Hg4SbB3O10 (space group Cm) by GGA-PBE => electron effective mass 1.12 mₑ
Sn5Ge3Si4 (space group P3m1), -4.5% uniaxial strain along [1-100], other dimensions held by GFN1-xTB (tight binding) => strain energy 14.62 meV per atom, uniaxial stress (tension positive) -3.819 GPa
Ge7Si3 (space group R3m), -0.5% biaxial strain in the (11-20) plane by GGA-PBE => computed minimum direct energy gap 0.387 eV
cubic LiCaTl<sub>2</sub> (space group F-43m) by DFT-LDA => electronic DOS in a window of about ±0.2 eV centered on the Fermi energy 0.575 states/eV per atom, Fermi-surface average of v<sub>F</sub> 5.953 10⁵ m/s
orthorhombic TiWSi<sub>4</sub> (space group Amm2), (001) plane strained biaxially by -3.6% by TPSS => electronic DOS in a window of about ±0.2 eV centered on the Fermi energy 0.547 states/eV per atom, strain energy 32.98 meV per atom, mean biaxial stress (tension positive) -10.03 GPa
trigonal ScY<sub>2</sub>Al<sub>3</sub>N<sub>6</sub> (space group P3m1) by HSEsol => computed bandgap 3.42 eV
trigonal NbSi<sub>2</sub>C<sub>3</sub> (space group P3m1), (11-20) plane strained biaxially by -2.4% by GGA-PBE => electronic DOS in a window of about ±0.4 eV centered on the Fermi energy 0.287 states/eV per atom, strain energy 18.98 meV per atom, mean biaxial stress (tension positive) -11.02 GPa
cubic ordered Hf<sub>0.75</sub>Ti<sub>0.25</sub>N (space group Pm-3m), uniaxially strained by +2.4% along [111] by GGA-PBEsol => electronic DOS in a window of about ±0.2 eV centered on the Fermi energy 0.366 states/eV per atom, strain energy 6.485 meV per atom, uniaxial stress (tension positive) 8.316 GPa
trigonal Cd<sub>2</sub>Bi<sub>2</sub>Se<sub>5</sub> (space group P-3m1) by rev-vdW-DF2 => frequency of the lowest Γ-point optical mode (negative values denote imaginary frequencies) 28.67 cm-1
PtAl (space group Pm-3m), on the lattice of NiAl by PET-OMat-S (machine-learned potential) => incompressibility 441 GPa
CuAu-ordered GaAs<sub>0.5</sub>P<sub>0.5</sub> (space group P-4m2), (001) plane strained biaxially by -3% by GGA-PBEsol => electron effective mass 0.32 mₑ
In2GaAlO6 (space group P-6m2), +0.75% uniaxial strain along [0001] by GGA-PBEsol (remark: without LO-TO splitting) => highest-frequency Γ mode without LO–TO splitting 705 cm-1
tetragonal EuPb<sub>3</sub> (space group P4/mmm), +5.4% [110]/[001] shear strain by GGA-PBEsol => electronic DOS in a window of about ±0.4 eV centered on the Fermi energy 1.081 states/eV per atom, largest on-site spin moment 6.563 μB, strain energy 7.439 meV per atom, shear stress 1.568 GPa
tetragonal PbTiO<sub>2</sub>Te (space group P4/mmm) by TASK => computed bandgap 0.00 eV
orthorhombic Hf<sub>2</sub>Ti<sub>2</sub>CrN<sub>5</sub> (space group Imm2) by GGA-PBEsol => electronic DOS in a window of about ±0.2 eV centered on the Fermi energy 0.404 states/eV per atom, spin polarization P close to the Fermi level 0.93 %
orthorhombic Ti<sub>2</sub>NbN<sub>3</sub> (space group Pmmm) by r2SCAN meta-GGA => volume 10.0 A^3/atom
trigonal ordered GaSe<sub>0.75</sub>S<sub>0.25</sub> (space group P3m1) by rev-vdW-DF2 => electron effective mass 0.15 mₑ
trigonal Pd<sub>3</sub>AgAuIn (space group P3m1) by GGA-PBEsol => ΔE<sub>f</sub> -0.31 eV per atom
NiAu2O4 (space group I41/a), +1% biaxial strain in the (001) plane by MACE-MPA-0 (machine-learned potential) (remark: doubtful: it relaxed to a cell whose proportions differ from the given one's by over 8%) => strain energy 1.967 meV per atom, mean biaxial stress (tension positive) 2.538 GPa
GeC, nanosheet, uniaxial ε = +0.8% along the shortest lattice translation by GGA-PBEsol => valence band maximum below the vacuum level 4.93 eV
orthorhombic Cd<sub>3</sub>F<sub>2</sub>Br<sub>2</sub>Cl<sub>2</sub> (space group Fmmm), uniaxially strained by +0.5% along [001] by DFT-LDA => strain energy 0.114 meV per atom, uniaxial stress (tension positive) 0.256 GPa
Mg2ZnO3 (space group P-3m1), -1.5% uniaxial strain along [0001] by rigid-ion Morse (force field) => volume 9.3 A^3/atom
B1 LiCl, (110) plane strained biaxially by +3% by PBE+D4 (remark: doubtful) => hole effective mass m<sub>h</sub>* harmonically averaged over directions 1.158 mₑ
ScInSe<sub>2</sub>Te, nanosheet by HSE06 hybrid DFT => computed minimum direct energy gap 2.016 eV